* RuNiAl2 (P4/mmm), biaxially strained by -1.5% in the (001) plane: DFT (PBE) N(E) within ~0.2 eV of E_F 0.354 states/eV per atom, ⟨v_F⟩ 5.320 10⁵ m/s, strain energy 5.816 meV atom⁻¹, mean biaxial stress (tension positive) -4.970 GPa
* LiGaC (P6_3/mmc): HSE06 hybrid DFT calculated minimum vertical band gap 2.208 eV
* La2YLuO6 (P3m1), under uniaxial strain of +1.5% in the [11-20] direction, other dimensions fixed: DFT (PBE) average distance from each atom to its closest neighbor 2.341 Å, minimum distance from La to its nearest neighbors 2.315 Å, maximum first-shell La–neighbour separation r_max 2.755 Å
* ordered Ge0.5Si0.5O2 (Cmmm), [010], [100] shear strain component = +1.5%: DFT (PBE) calculated minimum vertical band gap 2.703 eV
* ZrGeSi2O8 (C2): rigid-ion Morse (force field) (remark: without LO-TO splitting) highest optical phonon frequency at Γ 1051 1/cm
* NbW2Si6 (C222), +1% uniaxial strain along [100]: DFT (PBEsol) a-axis lattice constant 4.717 Å, b-axis length 8.025 Å, c-axis lattice parameter 6.521 Å, mass per unit volume 8.464 g/cc, average distance from each atom to its closest neighbor 2.541 Å, minimum distance from Si to its nearest neighbors 2.527 Å
* ordered In0.75Ga0.25P (P-43m), uniaxial strain ∥ [110]: -3.6%: PET-OMat-S (machine-learned potential) volume per atom 24.5 Å^3/atom
* Cu2GaAlO4 (P-3m1): DFT (PBEsol) calculated minimum vertical band gap 2.115 eV